Computed values

Formula & Space group & System & Functional & Remark & Smallest-magnitude principal value of the ¹⁷O hyperfine tensor [MHz] & ¹⁷O principal hyperfine coupling constant (middle by magnitude) [MHz] & Largest-magnitude principal value of the ¹⁷O hyperfine tensor [MHz] & Core-polarization contribution to the ¹⁷O isotropic hyperfine coupling constant [MHz] \\
\hline
orthorhombic HfO2 & Pca2_1, no. 29 & pair made of Ti incorporated on the Hf sublattice and Al incorporated on the Hf sublattice, charge 0, spin 1/2, about C1 symmetry, nucleus: O with 1 Ti at 1.84 Å and 2 Hf at 2.23 to 2.37 Å, 2.76 Å from the atom with the most spin & HSE06 & a lower, rearranged state exists; the electron may be partly the host's own & -1.18 & -1.39 & -18.7 & 4.87 \\
α-Al2O3 & R-3c & Hf on Al's site next to interstitial H, charge -1, spin 1/2, about C1 symmetry, nucleus: O with 3 Al at 1.81 to 1.91 Å and 1 Hf at 2.09 Å, 2.09 Å from the atom with the most spin & HSE06 & - & 6.50 & 8.03 & -8.91 & 2.66 \\
cubic Y2O3 & Ia-3 & Ca on Y's site next to N on O's site, charge +1, spin 1/2, on the Y site with 6 O at a mean 2.28 Å, about C1 symmetry, nucleus: O with 4 Y at 2.22 to 2.35 Å, 3.01 Å from the atom with the most spin & HSE06 & - & -0.49 & -0.59 & -4.58 & 0.85 \\
alpha-quartz SiO2 & P3_221, no. 154 & pair made of Zr incorporated on the Si sublattice and Al incorporated on the Si sublattice, charge 0, spin 1/2, about C1 symmetry, nucleus: O with 1 Si at 1.61 Å and 1 Al at 1.73 Å, 2.39 Å from the atom with the most spin & HSE06 & HSE06, which gave the structure, may spread the hole too far & 5.64 & 6.28 & -114 & 33.3 \\
ordered Hf0.5Zr0.5O2 & Pc, no. 7 & pair made of La incorporated on the Zr sublattice and C incorporated on the O sublattice, polar orthorhombic phase, Hf and Zr in alternate (001) planes, charge 0, spin 1/2, on the O site with 1 Hf and 2 Zr at a mean 2.11 Å, about C1 symmetry, nucleus: O with 2 Hf at 2.05 to 2.15 Å and 1 Zr at 2.14 Å, 2.86 Å from the atom with the most spin & HSE06 & - & -6.70 & -6.78 & -15.9 & 2.23 \\